Computed values

crystal  space group  method  mean Y Bader volume [Å³]  mean Cr Bader volume [Å³]  mean Rh Bader volume [Å³]  mean Ga Bader volume [Å³]
tetragonal YCrRh4Ga2  P4/mmm  r2SCAN  12.5  10.0  17.9  12.9